Task: estimate the r²SCAN result for a substitutional bismuth atom in copper (Cu) (Fm-3m).
Answer: relaxation volume (216-site supercell) 16.8 Å³, distance from the defect atom to the nearest Cu atom 2.67 Å and Bader charge of the Bi defect atom 0.13 e

Q: What does r²SCAN give for interstitial oxygen in zirconium (Zr) (P6_3/mmc) (most stable site, O next to 6 Zr) (remark: rough, from a coarse k-mesh)?
A: The relaxation volume is 2.4 Å³.